Relaxed structures from a DFT study of the gas-phase ligand exchange Sc(N(CH3)2)3 + AlCl3 → Sc(N(CH3)2)2Cl + Al(N(CH3)2)Cl2

They can include metastable forms and fragments. Learned potentials proposed many of the starting structures.

The products' complex (1 Al, 6 C, 3 Cl, 18 H, 3 N and 1 Sc atoms, singlet), relaxed in ωB97X-D3(BJ):
32
pbc="F F F"
Sc 0.022 -0.836 0.581
C -0.652 1.359 2.481
H -0.861 2.404 2.764
H -1.351 0.699 3.022
H 0.366 1.123 2.826
N -0.77 1.164 1.02
C -2.15 1.433 0.582
H -2.86 0.775 1.113
H -2.438 2.48 0.783
H -2.251 1.257 -0.496
C 2.173 0.075 -1.518
H 2.957 0.785 -1.837
H 2.603 -0.941 -1.542
H 1.357 0.126 -2.25
N 1.678 0.396 -0.17
C 2.773 0.282 0.817
H 3.576 1.009 0.608
H 3.205 -0.733 0.808
H 2.406 0.481 1.834
C -1.344 -1.091 -2.062
H -1.009 -0.04 -2.066
H -2.443 -1.084 -2.202
H -0.9 -1.578 -2.953
N -0.959 -1.757 -0.833
C -1.381 -3.145 -0.786
H -1.068 -3.61 0.163
H -0.94 -3.735 -1.613
H -2.482 -3.241 -0.862
Al 0.639 1.984 0.03
Cl -0.08 2.618 -1.861
Cl 0.533 -2.124 2.465
Cl 1.649 3.466 1.151

An intermediate (1 Al, 6 C, 3 Cl, 18 H, 3 N and 1 Sc atoms, singlet), relaxed in ωB97X-D3(BJ):
32
pbc="F F F"
Sc -0.515 -0.487 -0.127
C 2.468 -0.135 -0.473
H 2.219 0.823 -0.957
H 3.526 -0.111 -0.161
H 2.364 -0.932 -1.223
N 1.575 -0.386 0.678
C 1.716 0.694 1.671
H 2.751 0.76 2.05
H 1.455 1.667 1.222
H 1.052 0.518 2.527
C -0.995 1.238 -2.649
H -0.179 1.782 -3.166
H -1.415 1.92 -1.891
H -1.788 1.048 -3.4
N -0.522 0.017 -2.033
C 0.078 -0.891 -2.991
H 0.963 -0.448 -3.492
H 0.412 -1.822 -2.497
H -0.635 -1.19 -3.785
C -2.816 1.445 0.84
H -2.624 2.348 1.455
H -3.826 1.077 1.108
H -2.849 1.759 -0.215
N -1.805 0.431 1.039
C -1.75 -0.04 2.411
H -2.716 -0.468 2.745
H -0.995 -0.841 2.531
H -1.477 0.764 3.124
Al 1.708 -2.147 1.33
Cl 1.391 -2.234 3.411
Cl -0.14 -2.957 0.336
Cl 3.366 -3.204 0.584
